Calculated properties

With rev-vdW-DF2, we obtain for the cyclopentadiene/Rh(111) adsorption system (remark: this method missed its lab check) a surface binding energy of the adsorbate, E_b (negative if bound) of -2.29 eV and a formation energy with CH4(g) and H2(g) as reference states of 3.71 eV.

With RPA+rSE@PBEsol//r2SCAN+rVV10, we obtain for pyridine adsorbed on bare monoclinic HfO2(001) (non-dissociative adsorption, θ = 0.95 nm⁻²) (remark: not checked against measurements; the surface is metastable, as it has a lower form; a bond of the surface opens) an adsorption energy, negative when adsorption is favourable of -2.13 eV.

With optB88-vdW//rev-vdW-DF2, we obtain for CH3NH2 adsorbed on Si-terminated hexagonal MoSi2(10-11) (remark: the same calculation in rev-vdW-DF2 missed its lab check) a surface binding energy of the adsorbate, E_b (negative if bound) of -1.27 eV and a formation energy taking CH4(g), NH3(g) and H2(g) as reference states of -0.24 eV.

With ωB97M-V//r2SCAN+rVV10, we obtain for WF6/m-ZrO2(-111) (clean surface) (non-dissociative adsorption, θ = 0.75 nm⁻²) (remark: not checked against measurements; at best metastable, as a reacted form is lower in r2SCAN+rVV10) an adsorption energy, negative when adsorption is favourable of -2.69 eV.

With RPBE-D3//r2SCAN+rVV10, we obtain for Hf(NEtMe)4 adsorbed on Si(100)-(2×1), with one OH and one H on each dimer, and every OH on the same side of the row (coverage 0.42 per nm², intact) (remark: not checked against measurements; at best metastable, as a reacted form is lower in r2SCAN+rVV10) an adsorption energy, negative when adsorption is favourable of -0.87 eV.

With RPBE//rev-vdW-DF2, we obtain for Hacac adsorbed on Ru/Si-terminated CsCl-type RuSi(110) (Hacac: acetylacetone (enol)) (remark: the same calculation in rev-vdW-DF2 missed its lab check) a surface binding energy of the adsorbate, E_b (negative if bound) of 0.66 eV and a formation energy taking CH4(g), H2O(g) and H2(g) as reference states of 6.77 eV.

With ωB97M-V//r2SCAN+rVV10, we obtain for tBuNH2 adsorbed on α-quartz SiO2(0001) with 9.7 geminal silanols per nm² (non-dissociative adsorption, θ = 0.70 nm⁻²) (remark: the same calculation in r2SCAN+rVV10 missed its lab check) an adsorption energy, negative when adsorption is favourable of -0.70 eV.

Calculations on AlMe2Cl adsorbed on Ru(0001), with a full layer of H in fcc hollows (coverage 0.99 per nm², intact) with rev-vdW-DF2 (remark: not checked against measurements; counts from the monomer, though the vapour can be largely dimers) yield an adsorption energy, negative when adsorption is favourable of -0.50 eV.

Calculations on HfCl4 adsorbed on hydroxylated rutile SnO2(110), with 4.7 terminal OH and 4.7 bridging OH per nm² (coverage 0.78 per nm², intact) with rev-vdW-DF2//r2SCAN+rVV10 (remark: not checked against measurements; depends on the slab's thickness) yield an adsorption energy, negative when adsorption is favourable of -1.42 eV.

With vdW-DF2, we obtain for SiH3N(CH3)2/Al(111) (clean surface) (non-dissociative adsorption, θ = 0.91 nm⁻²) (remark: the same calculation in r2SCAN+rVV10 missed its lab check) an adsorption energy, negative when adsorption is favourable of -0.40 eV.

Calculations on Zr(NEtMe)4 adsorbed on a free sheet of graphene (non-dissociative adsorption, θ = 0.77 nm⁻²) with RPBE-D3//r2SCAN+rVV10 (remark: not checked against measurements) yield an adsorption energy, negative when adsorption is favourable of -0.79 eV.

Calculations on SiH2Cl2 on Ge(100)(2×1) with a single OH and a single H on each dimer, the OH groups aligned on one side of the row (non-dissociative adsorption, θ = 0.78 nm⁻²) with HSE06-D3//r2SCAN+rVV10 (remark: not checked against measurements; at best metastable, as a reacted form is lower in r2SCAN+rVV10) yield an adsorption energy, negative when adsorption is favourable of -0.64 eV.